We ran DFT-PBE on wurtzite AlSb and found that its density ρ is 4.104 g cm⁻³, its average distance from each atom to its closest neighbor is 2.691 Å, its lattice constant a is 4.387 Å, its lattice parameter c is 7.221 Å and its average of the 4 shortest interatomic distances from the Sb site is 2.694 Å. When AlSb (F-43m) is measured, the density is 4.26 g/cm³ (300 K).